Simulation summary

Q: What does PET-OMat-S (machine-learned potential) give for FeCo8 in I4/mmm?
A: The shear modulus (Hill average) is 86.71 GPa, the Young's modulus (Hill average) is 223.2 GPa, the elastic constant C11 is 316.8 GPa, the elastic constant C12 is 66.19 GPa, the elastic constant C13 is 142.3 GPa and the elastic constant C33 is 236.5 GPa.

Q: What does MACE-MPA-0 (machine-learned potential) give for Pd7Ge4 in Imm2?
A: The shear modulus (Hill average) is 25.92 GPa, the Young's modulus (Hill average) is 72.84 GPa, the Poisson's ratio (Hill average) is 0.405, the longitudinal speed of sound in a polycrystal is 4.067 km/s, the transverse speed of sound in a polycrystal is 1.623 km/s and the elastic Debye temperature is 217.8 K.